{"compound": "Cu2MgSnS4", "space_group": "I-42m", "system": "(001) surface", "method": "r²SCAN", "surface energy [J/m2]": 0.4}
{"compound": "CoFeZr(110) surface", "space_group": "Imma", "method": "r²SCAN", "surface energy [J/m2]": 2.4}
{"compound": "SiS(101) surface", "space_group": "Pnma", "method": "r2SCAN+D4", "surface energy [J/m2]": 0.1}
{"compound": "InAlSe2", "space_group": "I4/mcm", "system": "(110) surface", "method": "r²SCAN", "surface energy [J/m2]": 0.1}
{"compound": "Co3InSn2", "space_group": "P6/mmm", "system": "(30-31) surface", "method": "r2SCAN+rVV10", "surface energy [J/m2]": 1.6}
{"compound": "CrB-type VB(010) surface", "method": "PBEsol", "surface energy [J/m2]": 4.1}
{"compound": "Ni₃YSi₂(121) surface", "space_group": "Imma", "system": "NM calculation", "method": "r²SCAN", "surface energy [J/m2]": 1.7}
{"compound": "Al₈Cu₄Th(100) surface", "space_group": "I4/mmm", "method": "r²SCAN", "surface energy [J/m2]": 1.1}
{"compound": "LiPd6In8", "space_group": "R-3", "system": "(0001) surface", "method": "r²SCAN", "surface energy [J/m2]": 1.0}
{"compound": "NbTl₃Se₄(221) surface", "space_group": "I-43m", "method": "r²SCAN", "remark": "perhaps lowered by a distortion", "surface energy [J/m2]": 0.2}
{"compound": "Ti₂MnMgO₆(10-17) surface", "space_group": "R3", "method": "r²SCAN", "surface energy [J/m2]": 1.1}
{"compound": "V3MoO6", "space_group": "R3", "system": "(0001) surface", "method": "r²SCAN", "surface energy [J/m2]": 1.5}
{"compound": "CuVTi(102) surface", "space_group": "P4/nmm", "method": "r²SCAN", "surface energy [J/m2]": 2.3}
{"compound": "CuBC₄N₄(211) surface", "space_group": "P-43m", "method": "r2SCAN+rVV10", "surface energy [J/m2]": 0.5}
{"compound": "Zn₂Ge₃O₈(100) surface", "space_group": "P4₃32", "method": "r²SCAN", "remark": "may be polar", "surface energy [J/m2]": 1.8}
{"compound": "β-In₂CdSe₄(101) surface", "space_group": "I-4", "method": "r2SCAN+rVV10", "surface energy [J/m2]": 0.7}
{"compound": "Ru₃Mg₂O₈(310) surface", "space_group": "C2/m", "method": "r²SCAN", "remark": "may be polar", "surface energy [J/m2]": 1.3}
{"compound": "Cs2Te3", "space_group": "Cmc21", "system": "(021) surface", "method": "r2SCAN+rVV10", "surface energy [J/m2]": 0.3}
{"compound": "weberite-type U₂Ba₂O₇(001) surface", "method": "r²SCAN", "surface energy [J/m2]": 1.1}
{"compound": "Sn₄NaSe₈(0001) surface", "space_group": "P-3m1", "method": "r2SCAN+rVV10", "surface energy [J/m2]": 0.2}
{"compound": "OsAc₆O₁₂(10-10) surface", "space_group": "R-3", "method": "r²SCAN", "surface energy [J/m2]": 0.8}
{"compound": "Ga₂V₅C₃(01-12) surface", "space_group": "R-3m", "method": "r²SCAN", "surface energy [J/m2]": 2.0}
{"compound": "GaFeMn(001) surface", "space_group": "P4/nmm", "method": "r²SCAN", "surface energy [J/m2]": 1.5}
{"compound": "Ti₃ON(10-1) surface", "space_group": "Pm", "method": "r²SCAN", "surface energy [J/m2]": 2.0}
{"compound": "Y2OS2", "space_group": "P21/c", "system": "(10-2) surface", "method": "r²SCAN", "surface energy [J/m2]": 0.8}
{"compound": "Cd5TeS4", "space_group": "I-4", "system": "(210) surface", "method": "r2SCAN+rVV10", "surface energy [J/m2]": 0.5}
{"compound": "Ca₂AsI(0001) surface", "space_group": "R-3m", "method": "r2SCAN+rVV10", "surface energy [J/m2]": 0.5}
{"compound": "Ti₁₁O₁₈(010) surface", "space_group": "P1", "method": "r²SCAN", "surface energy [J/m2]": 1.2}
{"compound": "half-Heusler TiPdSn", "space_group": "F-43m", "system": "(311) surface", "method": "r2SCAN+rVV10", "remark": "may be polar", "surface energy [J/m2]": 1.9}
{"compound": "Co₃Fe₈(10-1) surface", "space_group": "C2/m", "method": "r²SCAN", "surface energy [J/m2]": 2.8}
{"compound": "CrNbSi(21-31) surface", "space_group": "P-62m", "system": "NM calculation", "method": "PBEsol", "surface energy [J/m2]": 3.1}
{"compound": "Cu₃Pt₄La₂(151) surface", "space_group": "Cmce", "method": "r²SCAN", "surface energy [J/m2]": 1.3}